Calculated properties

Crystal; Case; Theory; Remark; Result
capacitor stack at 0 V (film: wurtzite ZnO (0001), both electrodes: Mo-terminated MoN (0001)); 8 cation planes thick, NiAs-type MoN strained to fit the film, single domain, at the interface that the polarization points toward; r²SCAN+rVV10; "not checked against measurements; an interface reacted; the film reconstructed here"; "film–electrode spacing, measured from the outermost cations to the first electrode plane 2.23 Å; buckling of the interfacial electrode plane 0.04 Å; net Bader charge on the half of the electrode adjacent to the interface 3.80 e/nm²; average Bader charge of the film's outermost O atoms -1.20 e; largest outward offset of the film's O from its terminal cation layer 0.70 Å"
short-circuited Mo(110)/wurtzite Al0.67Sc0.33N(0001)/Mo(110) capacitor; 8 cation planes thick, ordered alloy with zigzag chains of the rarer cation, at +1% biaxial strain, bcc Mo strained to fit the film, abrupt single-domain model, at the interface that the polarization points toward; r²SCAN+rVV10; not checked against measurements; "film–electrode spacing, measured from the outermost cations to the first electrode plane 2.57 Å; buckling of the interfacial electrode plane 0.37 Å; net Bader charge on the half of the electrode adjacent to the interface -3.07 e/nm²; average Bader charge of the film's outermost N atoms -2.21 e; largest outward offset of the film's N from its terminal cation layer -0.33 Å"
tetragonal (P4mm) KNbO3(001) sandwiched between LaO-terminated LaNiO3(001) electrodes under short-circuit conditions; 17 cation planes thick, ending in NbO2, cubic perovskite LaNiO3 strained to fit the film, started as one domain, polarity named as it started, at the interface that the polarization points away from; r²SCAN+rVV10; "not checked against measurements; the film split into two opposed domains, so its polarization and field are only means"; "film–electrode spacing, measured from the outermost cations to the first electrode plane 2.14 Å; buckling of the interfacial electrode plane 0.26 Å; net Bader charge on the half of the electrode adjacent to the interface 0.89 e/nm²; average Bader charge of the film's outermost O atoms -1.30 e; largest outward offset of the film's O from its terminal cation layer 0.19 Å"
metal-ferroelectric-metal stack of (001)-oriented P4mm BaTiO3 and Cr(001) electrodes at zero bias; 16 cation planes thick, ending in TiO2 below and BaO above, bcc Cr strained to fit the film, abrupt single-domain model, polarized away from the top interface, at the interface that the polarization points away from; r²SCAN+rVV10; not checked against measurements; "film–electrode spacing, measured from the outermost cations to the first electrode plane 2.56 Å; buckling of the interfacial electrode plane 0.40 Å; net Bader charge on the half of the electrode adjacent to the interface 2.01 e/nm²; average Bader charge of the film's outermost O atoms -1.25 e; largest outward offset of the film's O from its terminal cation layer 0.61 Å"
a shorted capacitor of polar (Pca21) Hf0.5Zr0.5O2 (001) between Mo(110) electrodes; 8 cation planes thick, ordered alloy, bcc Mo strained to fit the film, single domain, polarization counted from cubic fluorite, with In in place of all the outermost cations and 1/2 O removed for each outermost cation at its top interface, polarized away from the top interface, at the interface that the polarization points toward; r²SCAN+rVV10; "not checked against measurements; an interface reacted; the film reconstructed here"; "film–electrode spacing, measured from the outermost cations to the first electrode plane 2.65 Å; buckling of the interfacial electrode plane 0.30 Å; net Bader charge on the half of the electrode adjacent to the interface 0.89 e/nm²; average Bader charge of the film's outermost O atoms -1.26 e; largest outward offset of the film's O from its terminal cation layer 1.13 Å"
shorted FeCAP made of (001)-oriented Pca21 Hf0.5Zr0.5O2 and (100)-oriented, oxygen-terminated IrO2 electrodes; 8 cation planes thick, ordered alloy, rutile IrO2 strained to fit the film, abrupt single-domain model, polarization counted from cubic fluorite, with 1 O removed for each outermost cation at its top interface, polarized toward the top interface, at the interface that the polarization points toward; r²SCAN+rVV10; "not checked against measurements; some inner layers became tetragonal or distorted; an electrode reconstructed; the film reconstructed here"; "film–electrode spacing, measured from the outermost cations to the first electrode plane 1.04 Å; buckling of the interfacial electrode plane 0.52 Å; net Bader charge on the half of the electrode adjacent to the interface -8.99 e/nm²"
a shorted capacitor of polar (Pca21) Hf0.5Zr0.5O2 (001) between Ti-ended TiN(111) electrodes; 8 cation planes thick, ordered alloy, rock-salt TiN strained to fit the film, abrupt single-domain model, polarization counted from cubic fluorite, with Pt in place of the metal of the electrode's first plane at its top interface, polarized toward the top interface, at the interface that the polarization points toward; r²SCAN+rVV10; "not checked against measurements; an electrode reconstructed"; "film–electrode spacing, measured from the outermost cations to the first electrode plane 2.23 Å; buckling of the interfacial electrode plane 0.17 Å; net Bader charge on the half of the electrode adjacent to the interface -3.48 e/nm²; average Bader charge of the film's outermost O atoms -1.18 e; largest outward offset of the film's O from its terminal cation layer 0.30 Å"
a shorted capacitor of polar (Pca21) Hf0.5Zr0.5O2 (111) between Pt(111) electrodes; 6 cation planes thick, ordered alloy, fcc Pt strained to fit the film, abrupt single-domain model, polarization counted from cubic fluorite, with 1/2 O added for each outermost cation at its top interface, polarized toward the top interface, at the interface that the polarization points away from; r²SCAN+rVV10; "not checked against measurements; an electrode reconstructed; the film became distorted at an interface"; "film–electrode spacing, measured from the outermost cations to the first electrode plane 3.04 Å; buckling of the interfacial electrode plane 0.18 Å; net Bader charge on the half of the electrode adjacent to the interface 0.76 e/nm²; average Bader charge of the film's outermost O atoms -1.20 e; largest outward offset of the film's O from its terminal cation layer 1.12 Å"
shorted capacitor of polar (Pca21) Hf0.5Zr0.5O2 (001) on Ti-ended TiN(111) and under Au(111); 8 cation planes thick, ordered alloy, rock-salt TiN and fcc Au strained to fit the film, abrupt single-domain model, polarization counted from cubic fluorite, polarized toward the top interface, at the interface that the polarization points toward; r²SCAN+rVV10; "not checked against measurements; an electrode reconstructed; the film reconstructed here"; "film–electrode spacing, measured from the outermost cations to the first electrode plane 2.61 Å; buckling of the interfacial electrode plane 0.39 Å; net Bader charge on the half of the electrode adjacent to the interface -3.07 e/nm²; average Bader charge of the film's outermost O atoms -1.27 e; largest outward offset of the film's O from its terminal cation layer 0.05 Å"